DFT results

compound	case	theory	remark	result
CoCp(CO)2 adsorbed on bare C54-TiSi2(001)	coverage 0.64 per nm², intact	r²SCAN+rVV10	not checked against measurements; the thin slab distorts; the surface is metastable, as it has a lower form; at best metastable, as a reacted form is lower in r2SCAN+rVV10; a bond of the surface opens	adsorption energy, defined as E(adsorbate/surface) − E(surface) − E(free adsorbate) -3.29 eV
LaF3(0001) facet	top La atom (originally bonded to 9 F) carrying 3 C2H5 (the surface has 3 F fewer), 1.33 nm² cell	r²SCAN+rVV10	-	Bader charge of the La atom 2.19 e; total ligand charge by Bader partitioning -1.81 e; outward displacement Δz of the lanthanum atom 0.51 Å; shortest bond distance from the La atom to the surface 2.44 Å; Nb(La–surface), remaining 6
amorphous In-Ga-Zn-O (In:Ga:Zn = 1:3:6)	Zn atom (neighbours O at 1.93, 1.97 and 2.00 Å; H at 1.67 Å; nearest metal Zn at 2.80 Å; 1.67 Å from the defect) at interstitial H (charge -1; as H on metal; nearest metals Zn at 1.7 Å, In at 1.9 Å, Zn at 2.8 Å, Zn at 2.9 Å and Zn at 3.2 Å)	r²SCAN ΔSCF	not checked against measurements; a learned potential made the glass; usually not the lowest form at this charge; without the cell's charged background, about 0.2 eV higher per unit of positive charge	Zn 2p XPS binding energy shift vs. the mean over Zn atoms in the defect-free film 0.16 eV
amorphous Ga-Zn oxide (Ga:Zn = 1:5)	O atom (bonded to 3 Zn; to 5 Zn without the defect; 3.90 Å from the defect) at interstitial H (charge +1; as a hydroxyl; nearest metals Zn at 2.3 Å, Zn at 2.4 Å, Zn at 2.5 Å, Zn at 2.7 Å and Zn at 3.0 Å)	r2SCAN	not checked against measurements; a learned potential made the glass; without the cell's charged background, about 0.2 eV higher per unit of positive charge; with the core hole its sign may differ	initial-state ΔBE(O 1s) vs. the O mean in the defect-free film -0.26 eV; initial-state O 1s core-level shift (CLS) from the same atom's binding energy in the pristine structure 0.10 eV